Computed values

| crystal | space group | system | functional | remark | conduction band minimum below the vacuum level [eV] |
|---|---|---|---|---|---|
| ordered GaTe0.5Se0.5 | R3m, No. 160 | two-dimensional crystal, thickness of 3 layers | PBE+D3(BJ) | doubtful | 3.88 |